First-principles data

formula; space group; system; experiment; functional; remark; result
Co2ScSi2; I4/mmm; (001) face, no spin; -; PBEsol; -; surface energy γ 1.9 J m-2
ZnIr2Fe2Ti2Si; P4mm; -; -; r2SCAN, harmonic; -; "highest lattice vibrational frequency from the r2SCAN meta-GGA 442 1/cm; lowest cell-doubling phonon frequency (r2SCAN, negative if imaginary) 42 1/cm; first phonon band gap edge ratio from r2SCAN (upper/lower, 1 when there is no gap) 1; single-axis r.m.s. atomic displacement √⟨u²⟩ of Zn at T = 0 K (r2SCAN meta-GGA) 0.0372 Å; average vibrational frequency of Zn (r2SCAN) 203 1/cm; mean force constant of Zn (r2SCAN) 168 N/m"
AlGa2P3; P3m1; -; -; PBEsol, with HSE06's band energies; -; "weighted hole mobility μ(m*_DOS/me)^(3/2) 160 cm2/V·s; μh ⊥ c (tetragonal, trigonal or hexagonal) 230 cm2/V·s"
MgBeBN; P-3m1; -; -; r²SCAN; -; "D_calc 2.89 g/cm³; E_compound − E_competing phases 45 meV/atom; cohesive energy per atom 4.90 eV atom⁻¹; N(EF) 0.09 per eV per atom"
SnTe; Pnma; temperature: 300, bands: hse06, carriers: holes, doping: 19; SnTe (Fm-3m): hole mobility = 850 cm²/(V s) (5e+19 carriers per cm³, 300 K, Hall mobility, p-type ingot, 0.13 vol% excess Sn inclusions); AMSET without the carriers' screening of phonons (r2SCAN's bands fitted to HSE06's, with spin-orbit coupling); -; "AMSET hole drift mobility at T = 300 K 242 cm2/V·s; hole mobility μh at 300 K along the second-highest-mobility axis (AMSET) 315 cm2/V·s; Fröhlich scattering fraction for holes in the impurity-free crystal at 300 K 97 %; intrinsic hole–polar-phonon scattering rate at 300 K 29.3 per ps; hole drift mobility μ computed using AMSET at a carrier density of 10¹⁹ cm⁻³ and 300 K 198 cm2/V·s; p-type conductivity at p = 10¹⁹ cm⁻³ and 300 K (AMSET) 318 S/cm"
CrFeO3; R3c; (0001) face; -; r2SCAN+U; may be polar; surface energy γ 1.7 J m-2
Mg2ScLaLi2Sb4; P-3m1; -; -; r²SCAN; -; "modulus of rigidity 30 GPa; modulus of elasticity in tension 74 GPa"
Be7Co; Fm-3m; -; -; r²SCAN; -; bulk modulus B 140 GPa
orthorhombic FeCaO3; -; -; -; r²SCAN; -; "D_calc 4.54 g/cm³; E_compound − E_competing phases -27 meV/atom; cohesive energy per atom 5.33 eV atom⁻¹; N(EF) 0.18 per eV per atom"
Bi7Ba6O21; R-3; -; -; r²SCAN; -; net magnetization 0.0 μB per atom
Ti2MnCu2O8; Pmn2_1; -; -; r2SCAN+U; -; formation energy from the elements -2.1 eV atom⁻¹
ScBiO4; P2/c; -; -; r2SCAN+rVV10; -; formation energy from the elements -2.2 eV atom⁻¹
Ni2CaO4; P2/c; -; -; r²SCAN; -; formation energy from the elements -1.7 eV atom⁻¹
NaScS2; R-3m; (10-14) surface; -; r2SCAN+rVV10; -; ionization energy 5.5 eV
Cu3Mg4Hg4Ga3Te14; C222; -; -; r²SCAN; -; "D_calc 5.83 g/cm³; E_compound − E_competing phases 30 meV/atom; cohesive energy per atom 2.64 eV atom⁻¹"
Mn2ZnCdO4; I-4; -; -; r2SCAN+U; -; bulk modulus B 123 GPa
TaHfYB6; P6mm; spin-orbit: if heavy; -; the bands' velocities (r2SCAN, with PBEsol's spin-orbit correction); -; Drude plasma frequency calculated with r2SCAN 3.75 eV
W2PbBaO8; I-4; -; -; r2SCAN+rVV10; -; "D_calc 7.44 g/cm³; E_compound − E_competing phases 6 meV/atom; cohesive energy per atom 6.24 eV atom⁻¹"
Tl2Ag2Mo9Se11; C2/c; temperature: 300; -; Boltzmann equation in PET-MAD, on a structure that the potential relaxed and DFT didn't; -; "direction-averaged lattice thermal conductivity at 300 K from the phonon BTE with a machine-learning interatomic potential 0.28 W m⁻¹ K⁻¹; lattice contribution to the thermal conductivity at 300 K, maximum over all directions (Boltzmann transport, machine-learnt potential) 0.35 W m⁻¹ K⁻¹; lattice thermal conductivity along the least conductive direction at 300 K (BTE, machine-learned potential) 0.23 W m⁻¹ K⁻¹; lattice thermal conductivity anisotropy ratio κ_max/κ_min at 300 K (BTE, machine-learned potential) 1.49; mean lattice contribution to the thermal conductivity at 300 K with all elements monoisotopic (Boltzmann equation, machine-learnt potential) 0.28 W m⁻¹ K⁻¹; average phonon linewidth-to-frequency ratio at 300 K from the Boltzmann transport equation with a machine-learned interatomic potential 6.46 %"
CrMo3Ti2C6; P-6m2; -; -; r²SCAN; -; cell volume per atom 10 Å³ per atom
BaY2Au2ZnSb4; I-42d; (301) surface; -; r²SCAN; -; surface energy γ 0.6 J m-2
rhombohedral AgBiSe2; R-3m; -; -; strained cells' stresses (r2SCAN); -; longitudinal modulus used as AMSET input 88 GPa
GaCuSi2As4; I-42m; temperature: 300; -; self-consistent phonons (a learned potential corrected by r2SCAN, on DFT's structure as the potential relaxed it when warm); -; "minimum static SCPH frequency in the supercell at 300 K with a machine-learned potential corrected to r2SCAN 46 1/cm; static frequency of the softest cell-doubling mode at 300 K (SCPH, r2SCAN-corrected potential) 57 1/cm; static SCPH frequency of the lowest zone-center optical mode at 300 K using an r2SCAN-corrected MLIP 87 1/cm; SCPH static frequency of the lowest Γ-point optical mode (if polar) at 300 K with an r2SCAN-corrected MLIP 87 1/cm; degree of anharmonicity at 300 K with zero-point vibrations included (SCPH, ML potential corrected to r2SCAN) 0.19; equilibrium volume at 300 K (SCPH, r2SCAN-corrected MLIP) 21.21 Å³ per atom"
NiO2; Pnma; -; -; r2SCAN+U; -; "D_calc 5.58 g/cm³; E_compound − E_competing phases 188 meV/atom"